Simulation summary

Compound  Symmetry  Functional  Bulk modulus B [GPa]
rhombohedral ZnRu4Zr3  R-3m  DFT-r2SCAN  193
cubic IrCeSi  P2_13  DFT-r2SCAN  113
hexagonal Ir2Ti3Ge3  P-62m  DFT-r2SCAN  164
rhombohedral AlZnPtSr  R3m  DFT-r2SCAN  68
SrNi2B2C  I4/mmm  DFT-r2SCAN  151
monoclinic ScMnLa2S6  P2_1/c  DFT-r2SCAN  76
tetragonal Ga5Co2Hf  I4/mmm  DFT-r2SCAN  132
CuZnMnSnSe4  I-4  r²SCAN+rVV10  56
KPrSiSe4  P21  r²SCAN+rVV10  25
hexagonal AlCa3Na3Sb4  P6_3mc  r²SCAN+rVV10  34
CuZn5  Amm2  DFT-r2SCAN  107
Li2MnSnS4  Pc  DFT-r2SCAN  39